DFT results

Formula, Symmetry, Functional, Remark, Hole conductivity effective mass (directional harmonic mean) [m₀]
AgGaSiSe4, "I-4, #82", GGA-PBEsol, doubtful, 1.337